Calculated properties

When perovskite YTiO₃ (space group #62) is calculated with r2SCAN+U, quasi-harmonic to first order, the orientation-averaged CLTE at 300 K calculated with r²SCAN+U is 10.1 ppm/K, the r2SCAN+U mean CLTE, 300 K to 1000 K is 11.5 ppm/K, the thermodynamic Grüneisen parameter at 300 K from r2SCAN with a Hubbard U correction is 1.93 and the thermal pressure coefficient (∂P/∂T)_V at 300 K (r2SCAN+U) is 5.42 MPa/K. We ran r2SCAN+U, quasi-harmonic to first order on Ca₃Mo₂O₇ (space group #9) and found that its orientation-averaged CLTE at 300 K calculated with r²SCAN+U is 7.6 ppm/K, its r2SCAN+U mean CLTE, 300 K to 1000 K is 8.9 ppm/K, its thermodynamic Grüneisen parameter at 300 K from r2SCAN with a Hubbard U correction is 1.34 and its thermal pressure coefficient (∂P/∂T)_V at 300 K (r2SCAN+U) is 3.45 MPa/K.